monoclinic PdNi3Sn4 [Pm, no. 6] / DFT (LDA) (remark: doubtful: it includes the strain energy of another functional's geometry) / formation energy: -0.3 eV/atom
tetragonal WN [I4/mmm, no. 139] / TPSS / density of states within about 0.2 eV of the Fermi level: 0.388 states/eV per atom / mean Fermi velocity: 3.627 10⁵ m/s
tetragonal Pb2NbRuO6 [P4/mmm, no. 123] / SevenNet-l3i5 (machine-learned potential) / shear modulus (Hill average): 62.88 GPa / Young's modulus (Hill average): 167.1 GPa / elastic constant C11: 281.1 GPa / elastic constant C12: 96.83 GPa / elastic constant C13: 103.6 GPa / elastic constant C33: 292.1 GPa
cubic PdMnSb [F-43m, no. 216], fixed NiMnSb cell / DFT-PBE / lowest optical phonon at the zone centre (negative if imaginary): 205.0 cm⁻¹